First-principles data

[r2SCAN] AgF6Sr (space group P-1): EFG tensor eigenvalue Vzz for Ag = -17.1 ×10²¹ V/m², Ag-site field-gradient asymmetry parameter = 0.12, EFG tensor eigenvalue Vzz for Sr = -4.74 ×10²¹ V/m², Sr-site field-gradient asymmetry parameter = 0.44, size of the Sr NMR quadrupolar coupling CQ = 35.0 MHz, highest Sr NQR frequency = 5.74 MHz
[r2SCAN] Al3GaLa2Zn4 (space group P-4m2) (remark: metallic, and in good metals electrons carry most of the heat): ratio of bulk modulus to shear modulus = 1.60, longitudinal wave speed cL = 4.95 km s⁻¹, transverse sound velocity = 2.89 km s⁻¹, average sound velocity = 3.20 km s⁻¹, Debye temperature θD = 352 K, theoretical minimum κL = 0.81 W/m-K
[r2SCAN] Ca2ScMn6Si6 (space group I4/mmm): size of the Sc NMR quadrupolar coupling CQ = 8.40 MHz, highest Sc NQR frequency = 1.80 MHz
[r2SCAN+rVV10 shifted to the HSE06 gap] C10H11N3O2S (space group Cc): n at 589 nm along the indicatrix axis 40° from the crystallographic c axis = 1.61, refractive index along the b axis at 589 nm = 1.86, refractive index at 589 nm for light polarized at 33° to a = 1.96